First-principles data

| crystal | symmetry | system | theory | remark | result | experiment |
|---|---|---|---|---|---|---|
| Fe2GaP | P21 | - | PET-OMat-S (machine-learned potential) | without LO-TO splitting | maximum zone-center phonon frequency (no LO-TO splitting) 429 1/cm | - |
| Hf4Zr3N7 | R-3m | +1% [0001] uniaxial strain | MACE-MPA-0 (machine-learned potential) | - | strain energy E_s 0.983 meV atom⁻¹; uniaxial stress (tension positive) 2.641 GPa | - |
| La5LuO9 | R3 | - | DFT-PBEsol | - | formation energy per atom -3.51 eV per atom | - |
| Al3P2As | P3m1 | -1% uniaxial strain along [0001] | DFT-PBE | - | lowest optical-branch frequency at the BZ center (negative for an imaginary mode) 53.57 1/cm; average high-frequency dielectric constant 8.572 | - |
| GeSi2N4 | Pm | +1% biaxial strain in the (100) plane, other dimensions held | GFN1-xTB (tight binding) | - | m_h* (harmonic average over directions) 1.943 mₑ; strain energy E_s 2.861 meV atom⁻¹; average in-plane stress (σ_xx + σ_yy)/2 (tensile > 0) 3.850 GPa | - |
| rutile GeO2 | P4_2/mnm | +1.6% (001) biaxial strain | DFT-r2SCAN | without LO-TO splitting | maximum zone-center phonon frequency (no LO-TO splitting) 826 1/cm | unstrained GeO2 (rutile, P42/mnm): highest zone-centre phonon 870 cm⁻¹ (B2g Raman) |
| BaTiS3 | R3m | - | DFT-PBE | - | theoretical electronic band gap 0.41 eV | BaTiS3 (hexagonal, P63cm): band gap 0.3 eV (approximate value) |
| GeSiC2 | P-4m2 | -1.5% (001) biaxial strain | DFT-PBE | - | atomic volume 11.1 Å^3/atom | - |